Q: What does PET-OMat-S (machine-learned potential) give for Rb2CuAuCl6 (space group I4/mmm)?
A: The lowest ω_opt(Γ) (< 0 if imaginary) is 14.88 cm⁻¹.

Q: What does PET-OMat-S (machine-learned potential) give for Mg4ZrZn5 (space group P4/mmm)?
A: The lowest ω_opt(Γ) (< 0 if imaginary) is 56.98 cm⁻¹.

Task: estimate the GGA-PBEsol result for MgZr3Co2 (space group P4/mmm).
Answer: lowest ω_opt(Γ) (< 0 if imaginary) 65.39 cm⁻¹

Q: What does r2SCAN meta-GGA give for Zr5MnSb2 (space group I4/mcm) (remark: doubtful)?
A: The lowest ω_opt(Γ) (< 0 if imaginary) is 77.10 cm⁻¹.

Q: What does PET-OMAD-S (machine-learned potential) give for ZrAgAl (space group P-62m)?
A: The lowest ω_opt(Γ) (< 0 if imaginary) is 101.1 cm⁻¹.

Q: What does MACE-MPA-0 (machine-learned potential) give for Mg6Ir2Ag (space group P-3m1)?
A: The lowest ω_opt(Γ) (< 0 if imaginary) is 56.46 cm⁻¹.

Q: What does PET-MAD-S 1.6 (machine-learned potential) give for Ti8C3N2 (space group C2/m)?
A: The lowest ω_opt(Γ) (< 0 if imaginary) is 235.8 cm⁻¹.

Task: estimate the GGA-PBEsol result for In4AlP4As (space group I-4m2).
Answer: lowest ω_opt(Γ) (< 0 if imaginary) 46.40 cm⁻¹